crystal & space group & case & functional & remark & calculated direct gap Eg,dir [eV] \\
\hline
Cd2SeTe & R3m & +1% uniaxial strain along [0001] & DFT (PBEsol) & doubtful: the gap is so narrow that the bands may be crossed or inverted & 0.075 \\